Compound & System & Functional & Remark & Molecular adsorption energy (negative if bound) [eV] \\
\hline
amorphous HfO2 surface bearing 6.7 OH groups per nm² & HfCl4 adsorbed on a full inhibitor layer of aniline (bound by aniline + OH* → C6H6N* + H2O; 4.2 per nm²), 1.19 nm² of surface per supercell & ωB97M-V//r2SCAN+rVV10 & not checked against measurements; one patch of a glass that a learned potential made & -0.69 \\